First-principles data

Compound; Space group; System; Method; Remark; Result
Cu5V2O10; P21/c; (10-2) surface, ending in Cu over O; r²SCAN; -; surface energy 0.81 J/m²
CuGeAsSe (10-11); R3m, rhombohedral; terminated by a half layer of Se, with Cu beneath and, on the other side, terminated by a half layer of Se, with Ge beneath; r²SCAN; -; "mean surface energy 0.71 J/m²; mean tensile surface stress averaged over directions 1.8 N/m"
BaMg2Bi2 (103); I4/mmm, tetragonal; Mg-terminated, with Bi beneath; r2SCAN+rVV10; -; calculated gap at face 0.46 eV
MoSi (001); P4/nmm, tetragonal; Si-terminated, with Mo beneath; r²SCAN; -; tensile surface stress averaged over directions 0.2 N/m
hexagonal Rb3Sb; -; Se substituting for Sb (Se_Sb), in the growth limit that most favours this defect; r2SCAN+rVV10 with HSE06 band edges; -; formation energy with Fermi level in mid gap 0.03 eV
Mg2TeSe; I-42d, tetragonal; Se vacancy (V_Se); r2SCAN+rVV10 with HSE06 band edges; further charges may be stable; emission width at 300 K (electron capture at charge +2) 0.54 eV
HfNbGaC (10-10); P-3m1, trigonal; terminated by Ga (out of HfNbGa), with HfNb (out of HfNbGa) and 2 C beneath; r²SCAN; -; tensile surface stress averaged over directions 1.6 N/m
Cr2P; P-62m; (11-21) surface, ending in 2 P over 2 Cr and, on the other side, ending in CrP over Cr; r²SCAN; -; mean tensile surface stress averaged over directions 0.7 N/m
BeS0.754Se0.246; F-43m; random alloy; r²SCAN; -; volume 15.1 Å³ per atom
Al4SnSe7; Pc, monoclinic; Fe substituting for Al (Fe_Al), site at 0.5 0.07 0.0, multiplicity 2, Wyckoff letter a; r2SCAN+rVV10 with HSE06 band edges; further charges may be stable; "zero phonon line (electron capture at charge 0) 1.83 eV; relaxation energy (electron capture at charge 0) 0.35 eV; mean phonon energy (electron capture at charge 0) 32 meV; lower bound on the Huang Rhys factor (electron capture at charge 0) 11.2; classical barrier to nonradiative capture (electron capture at charge 0) 1.54 eV; emission peak if radiative (electron capture at charge 0) 1.48 eV"
SrRu2Ge2 (101); I4/mmm, tetragonal; Ge-terminated, with Ru beneath; r²SCAN; -; work function 4.52 eV
ZnAl2Se4; I-4; Zn vacancy; r2SCAN with HSE06 band edges; -; "transition level above valence band (-1/-2) 1.49 eV; transition level below conduction band (-1/-2) 1.81 eV"
X1-Gd2SiO5 (10-1); -; O-terminated, with 2 O beneath, from the bulk band edges; r²SCAN; -; ionization energy 6.75 eV
Ba6Mg7F26; Immm; (011) surface, ending in BaF2 over F, BaF2 and Mg, from the bulk band edges; r²SCAN; -; ionization energy 7.43 eV
antifluorite K2PtCl6; Fm-3m, cubic; S substituting for Cl (S_Cl); r2SCAN+rVV10 with HSE06 band edges; -; "transition level above valence band (+1/0) 1.17 eV; transition level below conduction band (+1/0) 1.90 eV; transition level above valence band (0/-1) 2.73 eV; transition level below conduction band (0/-1) 0.34 eV"
EuAl3(BO3)4; C2; (001) surface, ending in O over O and B, from the bulk band edges; r²SCAN; -; electron affinity 6.74 eV